Simulation summary

Compound & Space group & Case & Method & Remark & Result \\
\hline
CaPd$_{2}$Sn (10$\bar{1}$0) & P6$_{3}$/mmc & 3.9 Å slab & HSE12 & doubtful & density of states within about 0.2 eV of the Fermi level 0.383 states/eV per atom \\
Y$_{3}$Rh$_{2}$Sn & - & (101)-oriented film, thickness t ≈ 10 Å (ordered-cell indices), Pt substitution at the outermost Rh sites & hybrid DFT (HSE06) & - & density of states within about 0.2 eV of the Fermi level 0.463 states/eV per atom \\
SrCu3 & R-3m & (11-20) surface, 8.3 Å film & rev-vdW-DF2 & - & density of states within about 0.2 eV of the Fermi level 0.414 states/eV per atom \\
AgRu & R$\bar{3}$m & - & DFT-LDA & - & density of states within about 0.2 eV of the Fermi level 1.353 states/eV per atom; mean Fermi velocity 3.597 10⁵ m/s \\
WMoCrC$_{3}$ (11$\bar{2}$0) & P3m1 & 8.5 Å slab & r2SCAN+rVV10 & - & density of states within about 0.2 eV of the Fermi level 0.478 states/eV per atom \\
Mg2Ag3In & P-3m1 & - & DFT (PBEsol) & - & density of states within about 0.2 eV of the Fermi level 0.235 states/eV per atom \\
ZrTiB$_{4}$ (11$\bar{2}$0) & P6/mmm & 9.3 Å slab & DFT (PBEsol) & - & density of states within about 0.2 eV of the Fermi level 0.481 states/eV per atom \\
HfTiPd$_{4}$Al$_{2}$ (11$\bar{2}$0) & P$\bar{6}$m2 & 6.3 Å slab & DFT (PBEsol) & - & density of states within about 0.2 eV of the Fermi level 0.945 states/eV per atom \\
Ti$_{2}$VC$_{3}$ (100) & I4/mmm & 7.5 Å slab & MGGAC & - & density of states within about 0.2 eV of the Fermi level 0.325 states/eV per atom \\
Mg$_{2}$La$_{3}$In & P4/mmm & - & MS-B86bl & - & density of states within about 0.2 eV of the Fermi level 1.169 states/eV per atom \\
Sc$_{3}$GeTe$_{2}$ (010) & C2/c & 12.0 Å slab & SOGGA & - & density of states within about 0.2 eV of the Fermi level 0.671 states/eV per atom \\
Cr$_{2}$Ta$_{2}$C$_{3}$ (001) & C2/m & 9.7 Å slab & hybrid DFT (HSE06) & - & density of states within about 0.2 eV of the Fermi level 0.269 states/eV per atom; spin polarisation near the Fermi level 7.77 %; largest spin moment on one atom 2.280 μB \\